First-principles data

Q: What does r²SCAN give for the (10-11) surface of YZn2 (No. 191)?
A: The surface energy is 1.10 J/m2.

Task: estimate the r²SCAN result for the (2 0 -3) surface of Lu2Hf2O7 (No. 8).
Answer: surface energy 1.19 J/m2

Q: What does r2SCAN+D4 give for the (11-20) surface of AlSbTeO6 (No. 149)?
A: The surface energy is 1.03 J/m2.

Task: estimate the r²SCAN result for the (20-21) surface of ScRe3Al6B2 (P6/mmm).
Answer: surface energy 1.34 J/m2

Q: What does r²SCAN give for the (11-20) surface of Mn3Fe3SiBP (No. 174)?
A: The surface energy is 2.14 J/m2.

Task: estimate the r²SCAN result for the (0 1 1) surface of ZrMnAl (No. 74).
Answer: surface energy 1.84 J/m2

Task: estimate the r2SCAN+rVV10 result for the (1 1 0) surface of LiInHf2S6 (No. 141).
Answer: surface energy 0.68 J/m2

Q: What does r2SCAN+U+rVV10 give for the (1 0 0) surface of BaLa2NiO5 (No. 113)?
A: The surface energy is 1.00 J/m2.